First-principles data

| Crystal | Case | Theory | Remark | q(E_F = E_VBM), a-HfO2 [e] | Stable charge state at the CBM of amorphous HfO2 [e] |
|---|---|---|---|---|---|
| H_i near the a-HfO2/a-SiO2 interface | 2.3 Å from interface 2 in a-SiO2, bonded to 1 O for q = +1 and to 1 Si for q = -1 | hybrid DFT (HSE06) | one site in one model; shallow levels aren't counted; its depth differs with its charge | 1 | -1 |